## WNb3O8 (Immm), -1.5% uniaxial strain along [010], other dimensions held
PBEsol results
density of states within about 0.4 eV of the Fermi level: 0.454 states/eV per atom
energy relative to the unstrained cell: 5.409 meV/atom
uniaxial stress, positive in tension: -9.657 GPa

## Ni6Ir2GeSi7 (Pm)
PBEsol results
density of states within about 0.4 eV of the Fermi level: 0.268 states/eV per atom

## Ni5CoIr2Si8 (Pm), -1% uniaxial strain along [010]
LDA results
density of states within about 0.4 eV of the Fermi level: 0.329 states/eV per atom

## SnSi11 (C222), at 12 GPa
GFN1-xTB (tight binding) results
density of states within about 0.4 eV of the Fermi level: 0.480 states/eV per atom

## Co6ZrSiGe5 (P6mm)
r2SCAN results
density of states within about 0.4 eV of the Fermi level: 0.563 states/eV per atom

## Al3RhRu5Ti3 (P4mm)
revPBE results
density of states within about 0.4 eV of the Fermi level: 0.438 states/eV per atom

## Ni2CdO4 (I41/amd)
BLYP results
density of states within about 0.4 eV of the Fermi level: 0.488 states/eV per atom
spin polarisation near the Fermi level: 81.65 %
largest spin moment on one atom: 0.770 μB

## MoReS2Te2 (Imm2)
r2SCAN results
density of states within about 0.4 eV of the Fermi level: 0.377 states/eV per atom

## Al4Au3Ag3La2 (Amm2)
r²SCAN+D3(BJ) results
density of states within about 0.4 eV of the Fermi level: 0.406 states/eV per atom

## ordered TiSi0.75Ge0.25 (Pmmm), +1% biaxial strain in the (010) plane
PBEsol results
density of states within about 0.4 eV of the Fermi level: 0.595 states/eV per atom
mean in-plane stress, positive in tension: 2.151 GPa

## LaSi2 (P4132)
PBEsol results
density of states within about 0.4 eV of the Fermi level: 0.688 states/eV per atom

## MoWHf2Si8 (Cmm2)
r2SCAN results
density of states within about 0.4 eV of the Fermi level: 0.346 states/eV per atom

## Sn3TiS4Te4 (C2/m), +3.6% shear strain between [100] and [010]
LAK results
density of states within about 0.4 eV of the Fermi level: 0.318 states/eV per atom

## MgTi2O4 (Fd-3m)
SCAN results
density of states within about 0.4 eV of the Fermi level: 0.577 states/eV per atom

## ZrHf5N6 (P2/m), +1% uniaxial strain along [010], other dimensions held
r2SCAN results
density of states within about 0.4 eV of the Fermi level: 0.295 states/eV per atom
energy relative to the unstrained cell: 1.590 meV/atom
uniaxial stress, positive in tension: 4.698 GPa

## ReMoW2S8 (Imm2), -2.4% uniaxial strain along [100]
GFN1-xTB (tight binding) results
remark: doubtful: it relaxed to a cell whose proportions differ from the given one's by over 8%
density of states within about 0.4 eV of the Fermi level: 0.229 states/eV per atom
energy relative to the unstrained cell: 4.282 meV/atom
uniaxial stress, positive in tension: -2.967 GPa

## Fe2MnGe (R-3m), -3% biaxial strain in the (0001) plane
PBE results
remark: doubtful
density of states within about 0.4 eV of the Fermi level: 0.748 states/eV per atom
largest spin moment on one atom: 2.469 μB
energy relative to the unstrained cell: 32.25 meV/atom
mean in-plane stress, positive in tension: -15.64 GPa

## ordered W0.75Mo0.25Si2 (C2/m)
LDA results
density of states within about 0.4 eV of the Fermi level: 0.129 states/eV per atom

## Al10MoNb (R-3), -3% uniaxial strain along [0001], other dimensions held
PBEsol results
density of states within about 0.4 eV of the Fermi level: 0.201 states/eV per atom
energy relative to the unstrained cell: 13.23 meV/atom
uniaxial stress, positive in tension: -9.245 GPa

## TaMo3S8 (P-6m2)
LDA results
density of states within about 0.4 eV of the Fermi level: 0.175 states/eV per atom

## ordered Ta0.5Nb0.5N (P-6), on the lattice of TaVN2
PBE results
density of states within about 0.4 eV of the Fermi level: 0.118 states/eV per atom

## WTa3Hf2C6 (Cm), +2% biaxial strain in the (001) plane
r2SCAN results
density of states within about 0.4 eV of the Fermi level: 0.296 states/eV per atom

## Mg2Cu (Fddd), +2% uniaxial strain along [010]
WC results
density of states within about 0.4 eV of the Fermi level: 0.348 states/eV per atom

## Cu2SnCdS4 (C2)
r²SCAN+D3(BJ) results
density of states within about 0.4 eV of the Fermi level: 0.395 states/eV per atom